InPdZrLi (F-43m, No. 216), temperature: 600, bands: hse06, carriers: holes, doping: 19 by r²SCAN's bands fitted to HSE06's (with spin-orbit coupling) -> E_g of the adopted band structure in HSE06 with spin-orbit interaction 0.81 eV
P2Te2S (R-3m, No. 166), (11-23)-oriented surface by r²SCAN+rVV10 (remark: perhaps lowered by a distortion) -> specific surface energy 0.25 J/m2
barium disilicide (I41/amd, No. 141) by r²SCAN -> ρ 4.15 g/cm3, decomposition energy ΔE_d (compound minus competing phases) 71 meV atom⁻¹, cohesive energy 4.18 eV atom⁻¹, DOS at E_F 0.33 per eV per atom; vs lab value: BaSi2 (orthorhombic BaSi2 type, Pnma): density 3.54 g/cm³
Zn2PN3 (Cmc21, No. 36) by r²SCAN -> lattice thermal conductivity along the a axis at room temperature from the Boltzmann transport equation with r2SCAN 29.61 W/mK, b-axis κ_l at room temperature obtained by solving the BTE with the r²SCAN functional 26.88 W/mK, lattice contribution to the c-axis thermal conductivity at room temperature from Boltzmann transport theory at the r2SCAN level 33.73 W/mK, r2SCAN BTE mean free path Λ_50 at 50% thermal conductivity accumulation at room temperature 335.0 nm, isotropic average of the lattice thermal conductivity tensor at room temperature without isotopic disorder (phonon Boltzmann equation, r2SCAN meta-GGA) 31.48 W/mK, four-phonon contribution to the total scattering rate of heat-carrying phonons at room temperature (BTE, r2SCAN) 5.3 %
Sn3PbSe4 (P21/m, No. 11), temperature: 900, bands: hse06, doping: 19 by Boltzmann transport at a constant relaxation time (r²SCAN's bands fitted to HSE06's, with spin-orbit coupling) -> Seebeck coefficient at 900 K and a hole concentration of 10¹⁹ cm⁻³ in the constant relaxation time approximation 443 uV/K, conductivity effective mass m*_c for 10¹⁹ cm⁻³ p-type doping at 900 K 0.58 m_0, N_v*K* for 10¹⁹ holes/cm³ at T = 900 K 2.4, maximum p-type power factor at 900 K (τ = 10 fs) 34.6 μW/(cm K²), p-type PF_max (best axis, 900 K, τ = 10 fs) 60.4 μW/(cm K²), thermoelectric power factor (PF) anisotropy ratio, best/worst axis, with hole doping optimised for the best axis (T = 900 K) 5.0
VHgO3 (P-1, No. 2), carriers: holes by HSE -> minimum effective mass of holes over all directions at the HSE06 level 0.41 m_0, HSE06 hole effective mass along the heaviest direction 5.22 m_0, assured valence-band density of states effective mass at the HSE06 level 1.44 m_0, N_v*K* for holes (HSE06) 1.9, assured hole Fermi surface complexity factor (HSE06) 1.9, HSE06 minimum direct VB1–VB2 splitting near the VBM 1.18 eV
Ta2AcO6 (Cmmm, No. 65) by r²SCAN+rVV10 -> formation energy per atom -3.33 eV atom⁻¹
GaY4Se3 (I4/mmm, No. 139) by r²SCAN -> net magnetic moment μ 0.00 μB per atom
SrLaNbVO6 (Pc) by r²SCAN+U with independent particles and r²SCAN+U's gap, at long wavelengths -> static birefringence Δn (IPA) 0.063, static refractive index in the independent-particle approximation 2.74
CdGe14Se2 (P-3m1), temperature: 300 by Boltzmann equation in PET-MAD, on a structure that the potential relaxed and DFT didn't -> proportion of lattice thermal conductivity due to interband phonon tunnelling at room temperature (Boltzmann transport, machine-learned interatomic potential) 3.22 %, four-phonon scattering fraction for heat-carrying phonons at room temperature (BTE, MLIP) 13.1 %, MFP below which phonons contribute 50% of κ_lat at room temperature (ML potential, BTE) 42.7 nm, a-axis lattice thermal conductivity at room temperature (BTE, machine-learned potential) 10.76 W/mK, lattice contribution to the thermal conductivity along b at room temperature (Boltzmann transport, ML interatomic potential) 10.76 W/mK, κ_ph ∥ c (300 K, BTE, ML potential) 5.21 W/mK
CaHgTi2O6 (I-42m) by Meep, on r²SCAN with the gap of HSE06 -> efficiency η of a metalens zone (λ = 633 nm) 62 %
In2KSb2 (R-3m, No. 166) by r²SCAN+rVV10 -> net magnetic moment μ 0.00 μB per atom
Be2ZnSe3 (P3m1, No. 156), temperature: 300, grain: 20 by Boltzmann equation in r²SCAN -> direction-averaged lattice contribution to the thermal conductivity at room temperature from Boltzmann transport theory at the r2SCAN level 24.47 W/mK, lowest principal lattice thermal conductivity at room temperature from the phonon Boltzmann equation with r2SCAN force constants 16.93 W/mK, κ_ph anisotropy ratio (max/min, 300 K, r2SCAN-BTE) 1.67, mean phonon Γ/ω at room temperature (r2SCAN BTE) 0.59 %, proportion of κ_L due to wave-like phonon tunnelling at room temperature (Boltzmann equation, r2SCAN) 0.37 %, isotropically averaged lattice contribution to the thermal conductivity for a crystallite size of 20 nm at room temperature (DFT, r2SCAN) 5.2 W/mK
Hf3O3N2 (Cmcm, No. 63) by r²SCAN -> net magnetic moment μ 0.00 μB per atom
Ti2BiKO6 (I4mm, No. 107) by r²SCAN, at 0 K, by one route -> spontaneous polarisation 120.2 μC/cm2
Hg7Ge5F18 (P321, No. 150) by r²SCAN+D4 -> net magnetic moment μ 0.00 μB per atom